- HfTi3Al2 (space group P-3m1), hafnium-site vanadium, site fraction 1/6: DFT (PBEsol) substitution energy 0.62 eV
- Cu2HgSiSe2Te2 (space group C2), Cl_Se defect, site fraction 1/8: PET-MAD-S 1.6+D3(BJ) (machine-learned potential) substitution energy 0.23 eV
- In5AlAs2Sb4 (space group Pm), Pb_In defect (site 1 of 5), site fraction 1/10: HSE06 hybrid DFT (remark: doubtful: it includes the strain energy of another functional's geometry) substitution energy 1.24 eV
- PoSbI (space group C2/m), Sn substituting for Sb, 1 in 12: r2SCAN+D3(BJ)+SOC (remark: doubtful: it includes the strain energy of another functional's geometry) substitution energy -0.10 eV
- Fe5GaP (space group P4/mmm), Mn_Fe defect (12-fold site), site fraction 1/20: DFT-LDA (remark: doubtful: it includes the strain energy of another functional's geometry) substitution energy 0.23 eV
- stannite-type Cu2ZnSnS4, Sc_Sn defect, site fraction 1/5: HSE06 hybrid DFT (remark: doubtful: a missing or small moment may come from starting with too little spin, or none) substitution energy -2.59 eV
- face-centered cubic Au, As_Au defect, site fraction 1/27: r2SCAN+SOC substitution energy 0.80 eV
- Hf2Ti2SnS10, Te_S defect (next to 1 Sn and 2 Ti) in a sheet, site fraction 1/30: r2SCAN meta-GGA substitution energy 0.90 eV
- ScRhCu4 (space group F-43m), Lu_Sc defect, site fraction 1/4: TM substitution energy -0.03 eV
- B5P2As2Sb (space group R3m), Bi_As defect (site 2 of 2), site fraction 1/6: WC (remark: doubtful: it includes the strain energy of another functional's geometry) substitution energy 2.27 eV
- CuAu-ordered CuInS2, Pd_In defect, site fraction 1/8: PET-OMat-S (machine-learned potential) substitution energy 1.70 eV
- Cd4OF6 (space group P42/nmc), S_F defect (site 1 of 2), site fraction 1/24: r2SCAN+rVV10 substitution energy 5.42 eV
- TiS3 (space group P21/m), Rh substituting for S (site 2 of 3), 1 in 24: HSE06+D3(BJ) (remark: doubtful: it includes the strain energy of another functional's geometry) substitution energy 1.69 eV
- D022 TaPd3 (space group I4/mmm), Cd substituting for Ta, 1 in 9: r2SCAN meta-GGA substitution energy 0.62 eV
- TiMoMn4 (space group F-43m), Sc_Ti defect, site fraction 1/4: OFR2 substitution energy 0.67 eV
- D019 Ti3In, Bi_Ti defect, site fraction 1/18: r2SCAN meta-GGA substitution energy 0.79 eV
- HfTi2NbN4 (space group Cmmm), Se_N defect (next to 2 Hf, 2 Nb and 2 Ti), site fraction 1/16: HSE06 hybrid DFT substitution energy 4.31 eV
- CoPd5 (space group R32), Mn substituting for Co, 1 in 4: r2SCAN meta-GGA substitution energy -1.51 eV
- Ga8Te3Se4S (space group P1), Bi_Te defect (site 1 of 3), site fraction 1/6: SevenNet-l3i5+D3(BJ) (machine-learned potential) substitution energy 1.27 eV
- Ti3AlC2 MAX phase, B_C defect, site fraction 1/16: HSE06 hybrid DFT substitution energy 1.46 eV
- Ga2AlN2As (space group Imm2), In_Al defect, site fraction 1/5: r2SCAN meta-GGA substitution energy 1.67 eV
- Pd2AgTe4 (space group Fd-3m), Bi_Ag defect, site fraction 1/8: SG4 (remark: doubtful) substitution energy 0.41 eV
- LaCu2Bi2S2O4 (space group C2/m), I_S defect, site fraction 1/8: PET-OMAD-S (machine-learned potential) (remark: doubtful: it includes the strain energy of another functional's geometry) substitution energy -0.44 eV
- vacancy-ordered double perovskite Rb2TiBr6, In_Ti defect, site fraction 1/4: MACE-MPA-0 (machine-learned potential) substitution energy 2.66 eV
- Ga3Al4P7 (space group Imm2), Zn_Al defect (site 1 of 2), site fraction 1/8: MACE-MPA-0+D3(BJ) (machine-learned potential) substitution energy 0.73 eV
- Tl2MoO4 (space group C2), molybdenum-site vanadium, site fraction 1/4: SCAN+rVV10 (remark: doubtful: it includes the strain energy of another functional's geometry) substitution energy 0.34 eV
- Mo3Al2C (space group P4132), Hg substituting for Al, 1 in 8: PET-MAD-S 1.6 (machine-learned potential) substitution energy 1.33 eV
- Ti3Ta2NbRu6 (space group P-3m1), W_Ta defect, site fraction 1/8: optB88-vdW (remark: doubtful: it includes the strain energy of another functional's geometry) substitution energy 1.43 eV
- In4N2PAs (space group P3m1), Te_P defect, site fraction 1/4: optB86b-vdW (remark: doubtful: it includes the strain energy of another functional's geometry) substitution energy 0.61 eV
- AgCuZnGeTe4 (space group I-4), Au substituting for Ag, 1 in 4: r2SCAN+SOC (remark: doubtful: it includes the strain energy of another functional's geometry) substitution energy 0.20 eV
- Cd3Hg2ZnTe6 (space group P1), P substituting for Te (site 6 of 6), 1 in 18: r2SCAN meta-GGA (remark: doubtful) substitution energy 1.44 eV
- EuPtGe (space group P213), La_Eu defect, site fraction 1/8: DFT (PBEsol) substitution energy -0.27 eV